Mg₆Pd₃Sn (C2/c, #15), (111̄) facet; DFT-r2SCAN; E_surf 1.0 J/m2
Ba₂PtIn₂As₃ (P6̄m2, #187); r2SCAN+rVV10; formation enthalpy -0.9 eV/atom
ZnCo₃S₄ (P4̄m2, #115); DFT-r2SCAN; compression modulus 73 GPa
MgNi₃O₇ (R3̄, #148), (0001) facet, no spin; DFT-r2SCAN; E_surf 0.4 J/m2